Simulation summary

crystal, space group, system, method, result
Sr2MnTiO6, "Fm-3m, No. 225", 600 K, r2SCAN+U, κ_lat 5.2 W/m-K; lattice thermal conductivity without isotope scattering 5.2 W/m-K; lattice thermal conductivity κ_L for 100 nm grains 4.6 W/m-K; lattice thermal diffusivity 1.5 mm²/s; constant-volume heat capacity 3.39 MJ/(m³ K); anharmonic phonon linewidth as a percentage of phonon frequency (weighted by heat capacity) 5.3
DySCl, "P21/c, No. 14", 600 K, r²SCAN, lattice contribution to the thermal conductivity parallel to a 1.0 W/m-K; b-direction phonon thermal conductivity k_ph 1.4 W/m-K; κ_L along c 1.6 W/m-K
Y(CN2)F, "P21/m, No. 11", 600 K, r²SCAN, lattice contribution to the thermal conductivity parallel to a 3.6 W/m-K; b-direction phonon thermal conductivity k_ph 3.6 W/m-K; κ_L along c 2.8 W/m-K
PdTi2S6, "P-1, No. 2", 300 K, r2SCAN+rVV10, κ_lat 7.9 W/m-K; lattice thermal conductivity without isotope scattering 8.0 W/m-K; lattice thermal conductivity κ_L for 100 nm grains 5.4 W/m-K; lattice thermal diffusivity 4.2 mm²/s; constant-volume heat capacity 1.88 MJ/(m³ K); anharmonic phonon linewidth as a percentage of phonon frequency (weighted by heat capacity) 1.6
PtSe2, "R-3m, No. 166", 600 K, r2SCAN+rVV10, κ_lat 27 W/m-K; lattice thermal conductivity without isotope scattering 27 W/m-K; lattice thermal conductivity κ_L for 100 nm grains 14 W/m-K; lattice thermal diffusivity 15 mm²/s; constant-volume heat capacity 1.80 MJ/(m³ K); anharmonic phonon linewidth as a percentage of phonon frequency (weighted by heat capacity) 0.72
Ge3SeS2, "P21/m, No. 11", 300 K, r2SCAN+rVV10, lattice contribution to the thermal conductivity parallel to a 0.91 W/m-K; b-direction phonon thermal conductivity k_ph 4.6 W/m-K; κ_L along c 0.80 W/m-K
SrNi3(CO3)4, R32, at 300 K, r2SCAN+U, κ_lat 2.7 W/m-K; lattice thermal conductivity without isotope scattering 2.7 W/m-K; lattice thermal conductivity κ_L for 100 nm grains 2.4 W/m-K; lattice thermal diffusivity 1.1 mm²/s; constant-volume heat capacity 2.51 MJ/(m³ K); anharmonic phonon linewidth as a percentage of phonon frequency (weighted by heat capacity) 2.4
RbLaMo2O8, "P4/nnc, No. 126", 300 K, r²SCAN, lattice contribution to the thermal conductivity parallel to a 1.7 W/m-K; b-direction phonon thermal conductivity k_ph 1.7 W/m-K; κ_L along c 2.1 W/m-K